DFT results

| Compound | Space group | Case | Method | Remark | Result |
|---|---|---|---|---|---|
| GaN | - | antisite Ga on the N sublattice (Ga_N), charge +3, spin 1/2, about Cs symmetry, nucleus: N with 4 Ga at 1.93 to 1.96 Å, 2.91 Å from the atom with the most spin, mean of 2 alike | PBEsol on HSE06 geometries | this charge is never the stable one | isotropic ¹⁴N hyperfine coupling a 22.1 MHz; axial ¹⁴N hyperfine coupling b (A∥ = a + 2b) 4.47 MHz; quadrupole coupling eQVzz/h of ¹⁴N 0.42 MHz; net spin on the atom (in its Voronoi cell) 0.092 electrons |
| the gas-phase dissociation SnCl3(NSi2H6) → SnCl3 + NSi2H6 | - | - | r2SCAN-D4//ωB97X-D3(BJ) | not checked against measurements | bond dissociation energy at 0 K 2.99 eV |
| SiBr3* → SiBr2* + Br* on Mo(111) | - | - | rev-vdW-DF2 | - | Si-Br distance in the transition state (breaking bond) 3.01 Å; magnitude of the transition state's imaginary frequency (rigid slab) 46 cm-1; net Bader charge on the adsorbate in the transition state -0.87 e; zero-point correction to the forward barrier -0.01 eV |
| ScAl3 | Pm-3m | Sc-site Ti (Ti_Sc) | optB86b-vdW on r2SCAN geometries | not checked against measurements | solution energy (against bulk Ti and bulk Sc) 0.44 eV |
| 4H-SiC | P6_3mc | F-vacancy pair (F_C–Va_Si), 4H polytype, charge -2, spin 1/2, on the hexagonal site of Si and the quasi-cubic site of C, about C1 symmetry, nucleus: C with 3 Si at 1.79 to 1.80 Å, 3.38 Å from the atom with the most spin | PBEsol on HSE06 geometries | - | isotropic ¹³C hyperfine coupling a 17.3 MHz; axial ¹³C hyperfine coupling b (A∥ = a + 2b) 5.62 MHz; net spin on the atom (in its Voronoi cell) 0.065 electrons |
| single Ir atom on freestanding 1T-SnS2 monolayer with one S vacancy in the top S layer | - | - | rev-vdW-DF2 on r2SCAN+rVV10 geometries | not checked against measurements; from below, a trap on the path costs more to leave | barrier to pass through the sheet from where it lands (from above) 1.80 eV; barrier to pass through the sheet from where it lands (from below) 1.88 eV |
| amorphous multicomponent oxide with In, Ga and Zn cations in a mole ratio of 10:1:1 | - | O atom (bonded to 2 In and 1 Ga; 2.28 Å from the defect) at interstitial H (charge +1; as a hydroxyl; nearest metals In at 2.5 Å, In at 2.7 Å, Ga at 2.7 Å, In at 2.8 Å and In at 2.9 Å) | LAK on r2SCAN geometries | such values missed their lab check; a learned potential made the glass; includes a lasting rearrangement of the glass | quadrupole coupling C_Q of ¹⁷O 4.54 MHz |
| Si dangling bond with one back bond each to Ge, O and Si near the SiO2/Si0.5Ge0.5(001) interface (Si0.5Ge0.5 strained to Si) | - | 0.7 Å into the Si0.5Ge0.5 from interface 2, total charge +1, reaction: among the atoms of Si-H + H in a bond of the channel, a step that breaks Si-H and Si-H and forms Si-Si and H-H | r2SCAN + transition-state theory with a kT/h prefactor | one path at one site in one model; a more direct path may be much lower; the same calculation in HSE06 missed its lab check | log10 of the zero-point-corrected forward rate per second (at 125 °C) 3.1; log10 of the zero-point-corrected forward rate per second (at 400 °C) 7.3; log10 of the zero-point-corrected reverse rate per second (at 125 °C) 8.2; log10 of the zero-point-corrected reverse rate per second (at 400 °C) 10.3 |
| alpha-quartz SiO2 | - | Al-Al pair (Al_Si–Al_Si), charge -1, spin 1/2, about C1 symmetry, nucleus: O with 1 Si at 1.58 Å and 1 Al at 1.70 Å, 2.73 Å from the atom with the most spin | HSE06 hybrid DFT | - | net p spin on the atom (in its PAW sphere) 0.042 electrons |
| amorphous multicomponent oxide with In, Ga and Zn cations in a mole ratio of 1:4:1 | - | O atom (bonded to 3 Ga and 1 Zn at 1.93 to 2.10 Å), quenched sample no. 2, free of defects | r2SCAN with semicore states | such values missed their lab check; a learned potential made the glass | quadrupole coupling C_Q of ¹⁷O 2.66 MHz |
| aqueous half-reaction [Ce(HO2)2(H2O)5]²⁺ + e⁻ ⇌ [Ce(HO2)2(H2O)5]⁺ | - | ligand, in any protonation state: peroxide | ωB97M-V/SMD//B3LYP-D4 with 12 explicit outer waters | the method's mean absolute error on like measurements is 0.19 V | standard reduction potential vs SHE 1.12 V |
| amorphous HfO2 with 6.7 OH per nm² | - | reaction MoO2Cl2 → MoO2Cl* + Cl* at a full inhibitor layer of butanethiol (bound by BuSH + OH* → C4H9S* + H2O; 3.3 per nm²), less one molecule per cell,, 1.19 nm² cell, gas at 10 Pa | transition-state theory on HSE06-D3(BJ)//r2SCAN+rVV10 | not checked against measurements; from a constrained structure, not a true saddle; in the adsorbed product the ligand only bridges to the surface; one patch of a glass that a learned potential made; the product can fall back, so it assumes a further step that takes 1 s; with estimated vibrations | log10 of the net rate per site in s⁻¹, ignoring competing reactions (250 °C) -0.3; log10 of the net rate per site in s⁻¹, ignoring competing reactions (400 °C) -3.3; log10 of the net rate per site in s⁻¹, ignoring competing reactions (550 °C) -5.2 |